Within r²SCAN+rVV10, Au adatom on free-standing 1L 1H-MoS2 with a V_Mo + 3V_S defect complex of adjacent sites, cut from the upper face (as adsorbed, incident from above) is found to have a Bader charge of Au of -0.13 e, a Hirshfeld moment of Au of 0.01 μB, a net spin moment of 1 μB, a shortest Au-S distance of 2.46 Å and a shortest Au-Mo distance of 2.67 Å.